reaction RuOF4(g) + 3 CO(g) → Ru(s) + 2 CF2O(g) + CO2(g); ωB97M-V with measured sublimation enthalpies (remark: this method missed its lab check); ΔH_rxn(298 K): -6.25 eV
an N dangling bond (backed by two Si) near the interface of Si3N4 on Si(001), 0.1 Å into the amorphous Si3N4 from interface 1, total charge 0, reaction: N-H → bare N + H in a nearby bond; HISS + transition-state theory with a kT/h prefactor (remark: one path at one site in one model; not checked against measurements); log10(k_f/s⁻¹) with zero-point energy correction at 125 °C: -19.3; log10(k_f/s⁻¹) with zero-point energy correction at 400 °C: -5.9; log10 of the backward rate constant in s⁻¹, including ZPE correction, at 125 °C: 1.6; log10 of the backward rate constant in s⁻¹, including ZPE correction, at 400 °C: 6.5
beta-trisilicon tetranitride, arsenic atom occupying a nitrogen lattice site, on the N site with 3 Si neighbours at a mean 1.74 Å, net spin 0 μB at charge -2 and 1 μB at charge -3; HSE06 hybrid DFT (remark: it has rearranged away from the named sites; one charge is never the lowest (negative U); such values missed their lab check); spectral width of the emission at T = 0 K (h⁺ capture, initial q = -3): 0.44 eV
a-HfO₂ with OH coverage of 6.7 nm⁻², intact adsorbed benzaldehyde, coverage 0.84 per nm²; r2SCAN on r2SCAN+rVV10 geometries (remark: one small patch, and a learned potential made the glass); adsorption-induced vacuum level shift ΔE_vac (relative to the surface without adsorbate): -0.47 eV
amorphous In-Ga-Zn-O (In:Ga:Zn = 5:1:3), O atom (bonded to 3 In and 1 Zn; 2.80 Å from the defect) at interstitial H (charge +1; as a hydroxyl; nearest metals In at 2.5 Å, In at 2.6 Å, In at 2.7 Å, In at 2.7 Å and In at 3.0 Å); r2SCAN meta-GGA (remark: not checked against measurements; a learned potential made the glass; without the cell's charged background, about 0.2 eV higher per unit of positive charge; with the core hole its sign may differ); O 1s BE shift (initial state only) vs. mean O BE of the defect-free film: -0.41 eV; ΔE_B(O 1s, initial state) with respect to the same site in the defect-free cell: -0.01 eV
gaseous C2F5CH=CH2, name: 3,3,4,4,4-pentafluoro-1-butene; ωB97X-D3(BJ); ZPE: 1.920 eV
amorphous In-Ga-Zn oxide (In:Ga:Zn = 3:1:1), O atom (bonded to 2 In and 1 Zn; 2.79 Å from the defect) at an O vacancy (charge +2; the missing O was bonded to 3 In; nearest metals In at 2.1 Å, In at 2.2 Å, In at 2.3 Å, In at 3.2 Å and In at 3.3 Å); LAK on r2SCAN geometries (remark: such values missed their lab check; a learned potential made the glass); ¹⁷O C_Q: -5.07 MHz
gas-phase dissociative electron attachment e⁻ + GeMe(NH2)3 → GeMe(NH2)2 + NH2⁻; B2GP-PLYP-D3(BJ)//ωB97X-D3(BJ) (remark: not checked against measurements); E_th (thermochemical, 0 K): 3.10 eV
reaction B(SiH₃)Cl₂(g) → BCl₂(g) + SiH₃(g); ωB97M-V//ωB97X-D3(BJ) (remark: not checked against measurements); BDE(0 K): 3.75 eV
the reaction Ti(NH)Cl* → TiCl* + NH* on N/Ti-terminated TiN(100); rev-vdW-DF2 (remark: the saddle has no imaginary mode on a rigid slab); TS Ti···N distance (bond cleavage): 4.25 Å; total net Bader charge of the adsorbed species in the TS geometry: -0.56 e; ΔZPE‡ (forward): -0.02 eV
Si(100)-(2×1):H,OH with one of each on every dimer and all OH along the same edge of the row, Hf atom (bonded to 4 I, and to O of the surface) of intact adsorbed HfI4, coverage 0.85 per nm²; r2SCAN+rVV10; minimum Hf–I bond length: 2.68 Å; largest bond length d(Hf–I): 2.81 Å; Hf(adsorbate)-O(surface) bond distance: 2.17 Å; height z (z = 0 at the top heavy atom of the adsorbate-free surface): 1.9 Å
wz-Zn₀.₆₇Mg₀.₃₃O with a cation-site Be concentration of 8.33%, stress-free, one quasi-random Zn28Mg16Be4O48 cell, single domain; r2SCAN meta-GGA (remark: not checked against measurements); piezoelectric tensor element e33: 1.41 C m⁻²; piezoelectric tensor element e31: -0.61 C m⁻²; piezoelectric tensor element e15: -0.42 C m⁻²; e31,f piezoelectric coefficient of a substrate-clamped film: -1.35 C m⁻²